clean MgO(100) after replacing O with 2 F at 0.7 nm⁻², recoil ejection of F from the surface, outermost F atom with 2 F-Mg bonds to the surface, 7.186 eV recoil along the outward surface normal, 1.41 nm² cell, 0 K, single trajectory | r2SCAN molecular dynamics | restoring force on the fluorine atom at t = 6.42 fs 2.06 eV/Å | restoring force on the fluorine atom at t = 13.35 fs 2.04 eV/Å | restoring force on the fluorine atom at t = 19.68 fs 1.60 eV/Å | restoring force on the fluorine atom at t = 27.95 fs 1.02 eV/Å | restoring force on the fluorine atom at t = 35.35 fs 0.77 eV/Å